DFT results

| Crystal | Space group | Method | Remark | Maximum zone-center phonon frequency (no LO-TO splitting) [1/cm] |
|---|---|---|---|---|
| TiFe2Cd | P4/mmm | MACE-MPA-0 (machine-learned potential) | without LO-TO splitting | 240 |